We ran harmonic transition-state theory on rev-vdW-DF2 on the reaction NH3* → NH2* + H* on Rh(211) precovered with 9.4 NH per nm² (1.07 nm² cell) (remark: this method missed its lab check on clean surfaces' barriers) and found that its log10 kf(200 °C) in s⁻¹ is 0.4, its log10 kf(300 °C) in s⁻¹ is 2.3, its log10 kf(400 °C) in s⁻¹ is 3.7, its log10 of the backward rate constant in site⁻¹ s⁻¹ at 300 °C and unit coverages is 3.3 and its log10(reaction probability per collision from the gas) at 300 °C, site blocking by the layer ignored is -8.7.
When the reaction Ir(MeCp)(chd)* + O* → Ir(chd)* + cyclo[C(CH3)(O)CHCHCHCH]* on Ir(111) precovered with 7.4 O per nm² (1.61 nm² cell, chd: 1,3-cyclohexadiene) is calculated with harmonic transition-state theory on RPBE//rev-vdW-DF2 (remark: an adsorbed state may be short-lived; the path may rise further; only an estimate, as no saddle converged; may be too fast, as any rise to the separated fragments isn't counted), the log10 of the forward rate constant in s⁻¹ at 200 °C, per site at unit coverages is -6.5, the log10 of the forward rate constant in s⁻¹ at 300 °C, per site at unit coverages is -2.9 and the log10 of the forward rate constant in s⁻¹ at 400 °C, per site at unit coverages is -0.4.
We ran harmonic transition-state theory on optB88-vdW//rev-vdW-DF2 on the elementary step Al(C₂H₅)₂* → Al(C₂H₅)* + C₂H₅* over Al/Cu-terminated η2-CuAl(001) with lattice axes ordered b < c < a (remark: the same calculation in rev-vdW-DF2 missed its lab check on barriers) and found that its log10 kf(200 °C) in s⁻¹ is 10.2, its log10 kf(300 °C) in s⁻¹ is 10.7, its log10 kf(400 °C) in s⁻¹ is 11.0 and its log10 of the backward rate constant in site⁻¹ s⁻¹ at 300 °C and unit coverages is 6.8.
When the reaction NiCp(NO)* → Ni(NO)* + (Cp)* on Si-terminated NiSi2(111) precovered with 7.8 Cl per nm² (supercell area of 1.15 nm²) is calculated with harmonic transition-state theory on rev-vdW-DF2 (remark: this method missed its lab check on clean surfaces' barriers; an adsorbed state may be short-lived; the surface itself rearranges; the layer rearranges into a higher form than its reference, and a lower one may exist; only an estimate, as no saddle converged; may be too fast, as any rise to the separated fragments isn't counted), the log10 kf(200 °C) in s⁻¹ is -1.2, the log10 kf(300 °C) in s⁻¹ is 0.7 and the log10 kf(400 °C) in s⁻¹ is 2.0.
We ran harmonic transition-state theory on rev-vdW-DF2 on splitting of chemisorbed AlF₂ into adsorbed AlF and a fluorine adatom on Al-terminated Ni₂Al₃(101̄1) (remark: this method missed its lab check on barriers) and found that its log10 kf(200 °C) in s⁻¹ is 8.1, its log10 kf(300 °C) in s⁻¹ is 8.9, its log10 kf(400 °C) in s⁻¹ is 9.5 and its log10 of the backward rate constant in site⁻¹ s⁻¹ at 300 °C and unit coverages is 6.6.
We ran harmonic transition-state theory on optB88-vdW//rev-vdW-DF2 on NbBr₅* dissociation into NbBr₄* and Br* on Si-terminated NbSi₂(101̄2) with 9.8 preadsorbed H atoms per nm² (supercell area of 1.53 nm²) (remark: the same calculation in rev-vdW-DF2 missed its lab check on clean surfaces' barriers; the surface itself rearranges; the layer rearranges into a higher form than its reference, and a lower one may exist; it may split as it lands; may be too fast, as any rise to the separated fragments isn't counted) and found that its log10 kf(200 °C) in s⁻¹ is 11.6, its log10 kf(300 °C) in s⁻¹ is 11.8 and its log10 kf(400 °C) in s⁻¹ is 11.9.
We ran harmonic transition-state theory on RPBE//rev-vdW-DF2 on the elementary step Mo(CH₂CHCH₂)(CO)₂* + * → Mo(CH₂CHCH₂)(CO)* + CO* on Mo(111) and found that its log10 kf(200 °C) in s⁻¹ is 12.6, its log10 kf(300 °C) in s⁻¹ is 12.7 and its log10 kf(400 °C) in s⁻¹ is 12.7.
When the reaction HI* → H* + I* on Ru(0001) precovered with 1.9 (EtCp) per nm² (supercell area of 1.59 nm²) is calculated with harmonic transition-state theory on optB88-vdW//rev-vdW-DF2 (remark: the same calculation in rev-vdW-DF2 missed its lab check on clean surfaces' barriers), the log10 kf(200 °C) in s⁻¹ is 11.2, the log10 kf(300 °C) in s⁻¹ is 11.5, the log10 kf(400 °C) in s⁻¹ is 11.7 and the log10 of the backward rate constant in site⁻¹ s⁻¹ at 300 °C and unit coverages is -7.9.
We ran harmonic transition-state theory on r2SCAN+rVV10//rev-vdW-DF2 on the reaction Rh(CH2CHCH2)(CO)2* → Rh(CO)2* + CH2CHCH2* on Al/Rh-terminated RhAl(110) precovered with 4.0 C2H5 per nm² (1.01 nm² cell) (remark: the same calculation in rev-vdW-DF2 missed its lab check on clean surfaces' barriers; the layer rearranges into a higher form than its reference, and a lower one may exist; DFT didn't follow the whole path; may be too fast, as any rise to the separated fragments isn't counted) and found that its log10 kf(200 °C) in s⁻¹ is -0.8, its log10 kf(300 °C) in s⁻¹ is 1.7 and its log10 kf(400 °C) in s⁻¹ is 3.5.
We ran harmonic transition-state theory on RPBE//rev-vdW-DF2 on the reaction Hf(N(CH3)2)3(NH2)(Cp)* → Hf(N(CH3)2)3Cp(NH)* + H* on Hf/N-terminated HfN(100) (remark: only an estimate, as no saddle converged) and found that its log10 kf(200 °C) in s⁻¹ is 2.1, its log10 kf(300 °C) in s⁻¹ is 4.0, its log10 kf(400 °C) in s⁻¹ is 5.3 and its log10 of the backward rate constant in site⁻¹ s⁻¹ at 300 °C and unit coverages is -6.2.
We ran harmonic transition-state theory on rev-vdW-DF2 on the surface dissociation step HCO* + * → CO* + H* on Si/Ti-terminated Ti₅Si₃(0001) (remark: this method missed its lab check on barriers; the program warned about an electronic state) and found that its log10 kf(200 °C) in s⁻¹ is 2.9, its log10 kf(300 °C) in s⁻¹ is 4.7, its log10 kf(400 °C) in s⁻¹ is 6.1 and its log10 of the backward rate constant in site⁻¹ s⁻¹ at 300 °C and unit coverages is -1.0.
When the reaction Ni(CH3CH(CH3)NCHCHNC(CH3)CH3)(iPr-dad)* → Ni(iPr-dad)* + CH3CH(CH3)NCHCHNC(CH3)CH3* on Ni/Si-terminated NiSi(010) (axes b < a < c) (iPr-dad: 1,4-diisopropyl-1,4-diazabutadiene) is calculated with harmonic transition-state theory on r2SCAN+rVV10//rev-vdW-DF2 (remark: the same calculation in rev-vdW-DF2 missed its lab check on barriers), the log10 kf(200 °C) in s⁻¹ is 9.3, the log10 kf(300 °C) in s⁻¹ is 10.0 and the log10 kf(400 °C) in s⁻¹ is 10.5.